| compound | system | functional | remark | result |
|---|---|---|---|---|
| gaseous SiCl3(NHtBu) | name: (tert-butylamino)trichlorosilane | B2GP-PLYP-D3(BJ)//ωB97X-D3(BJ) | not checked against measurements | first vertical ionization energy 9.46 eV; ionization energy (adiabatic) 8.87 eV; adiabatic electron affinity (AEA) 0.18 eV; anion vertical detachment energy 2.37 eV |
| gaseous LaI2 | name: lanthanum diiodide | r²SCAN-D4//ωB97X-D3(BJ) | - | first vertical ionization energy 5.89 eV |
| gaseous NiHI | name: hydridoiodonickel | PBE0-D3(BJ)//ωB97X-D3(BJ) | not checked against measurements | first vertical ionization energy 9.42 eV; adiabatic IP (cation undergoes rearrangement) 8.08 eV; adiabatic electron affinity (AEA) 2.58 eV |
| gaseous AsH2(OH) | name: hydroxyarsine | CCSD(T)//ωB97X-D3(BJ) | not checked against measurements | first vertical ionization energy 10.46 eV; ionization energy (adiabatic) 9.45 eV |
| gaseous PF5 | name: phosphorus pentafluoride | CCSD(T)//ωB97X-D3(BJ) | - | first vertical ionization energy 15.70 eV |
| gaseous ZrMe4 | name: tetramethylzirconium | PBE0-D3(BJ)//ωB97X-D3(BJ) | not checked against measurements | first vertical ionization energy 9.07 eV; ionization energy (adiabatic) 8.46 eV; adiabatic electron affinity (AEA) 0.01 eV; anion vertical detachment energy 0.62 eV |
| gaseous GeClBr | name: bromochlorogermylene | ωB97M-V//ωB97X-D3(BJ) | - | first vertical ionization energy 10.14 eV |
| gaseous BCl2(acac) | name: (acetylacetonato)dichloroborane | B2GP-PLYP-D3(BJ)//ωB97X-D3(BJ) | not checked against measurements | first vertical ionization energy 9.87 eV; ionization energy (adiabatic) 9.26 eV; VEA 0.86 eV; adiabatic electron affinity (AEA) 1.29 eV; anion vertical detachment energy 1.62 eV |
| gaseous Rh(CO) | name: carbonylrhodium | ωB97M-V//ωB97X-D3(BJ) | not checked against measurements | first vertical ionization energy 7.88 eV; ionization energy (adiabatic) 7.68 eV |
| gaseous HfCp(OH) | name: (cyclopentadienyl)(hydroxo)hafnium | PBE0-D3(BJ)//ωB97X-D3(BJ) | not checked against measurements | first vertical ionization energy 6.30 eV; ionization energy (adiabatic) 5.94 eV; VEA 0.26 eV; adiabatic electron affinity (AEA) 0.27 eV; anion vertical detachment energy 0.27 eV |
| gaseous SiH3O | name: siloxy radical | B2GP-PLYP-D3(BJ)//ωB97X-D3(BJ) | not checked against measurements | first vertical ionization energy 11.51 eV; adiabatic IP (cation undergoes rearrangement) 6.11 eV; VEA 2.73 eV; anion vertical detachment energy 3.66 eV |
| gaseous TiCl3(NH3) | name: amminetrichlorotitanium | CCSD(T)//ωB97X-D3(BJ) | not checked against measurements; a large triples correction | first vertical ionization energy 7.64 eV; ionization energy (adiabatic) 7.26 eV |